Calculated properties

ZrTiN$_{2}$Cl$_{2}$ (Pmm2); r2SCAN+rVV10; density 3.63 g/cm³; energy above competing phases 68 meV/atom; cohesive energy 5.82 eV/atom
LiCu$_{2}$VO$_{4}$ (Pc); DFT-r2SCAN; density 4.67 g/cm³; energy above competing phases 32 meV/atom; cohesive energy 4.92 eV/atom
KMn4AsTe3 (Cmcm); r2SCAN+rVV10; density 4.38 g/cm³; energy above competing phases 36 meV/atom; cohesive energy 3.46 eV/atom
UPtAs (P$\bar{3}$m1); DFT-r2SCAN; density 13.34 g/cm³; energy above competing phases -17 meV/atom; cohesive energy 5.68 eV/atom; states at Fermi level 0.63 per eV per atom
RbF·H2O (Pnma); r2SCAN+rVV10; density 3.04 g/cm³; energy above competing phases -16 meV/atom; cohesive energy 3.68 eV/atom
LuF3 (R-3); r2SCAN+D4; density 5.54 g/cm³; energy above competing phases 241 meV/atom; vs lab value: LuF3 (Pnma): density 8.3 g/cm³
YRh3In2 (P-3m1); DFT-r2SCAN; density 9.95 g/cm³; cohesive energy 4.92 eV/atom; states at Fermi level 0.50 per eV per atom
KNi$_{2}$NbO$_{6}$ (P312); r2SCAN+rVV10; density 4.11 g/cm³; energy above competing phases 148 meV/atom; cohesive energy 5.29 eV/atom
CaBi$_{2}$Cl$_{2}$ (P$\bar{3}$m1); r2SCAN+rVV10; density 5.47 g/cm³; energy above competing phases 64 meV/atom; cohesive energy 3.61 eV/atom
LiMgPtP (F$\bar{4}$3m); DFT-PBE; density 7.34 g/cm³; cohesive energy 3.60 eV/atom; states at Fermi level 0.13 per eV per atom
Cs2PbMnF6 (Fm-3m); r2SCAN+U; density 5.60 g/cm³; energy above competing phases -5 meV/atom
MnRuOs$_{3}$ (Cmcm); DFT-r2SCAN; density 17.72 g/cm³; energy above competing phases 52 meV/atom; cohesive energy 6.77 eV/atom; states at Fermi level 0.60 per eV per atom
Na₂CrSiO₄ (P4/nmm); r2SCAN+U; density 2.90 g/cm³; energy above competing phases 152 meV/atom
SrMg$_{2}$Bi$_{2}$ (P$\bar{3}$m1); DFT-PBE; density 5.63 g/cm³; energy above competing phases -144 meV/atom; cohesive energy 2.53 eV/atom
Zr$_{3}$Ti$_{2}$GaAl$_{3}$ (P6$_{3}$/mcm); DFT-r2SCAN; density 5.15 g/cm³; energy above competing phases 64 meV/atom; cohesive energy 4.91 eV/atom; states at Fermi level 0.80 per eV per atom
L12 Pd$_{3}$Cu; DFT-PBE; density 10.92 g/cm³; cohesive energy 3.73 eV/atom; states at Fermi level 1.17 per eV per atom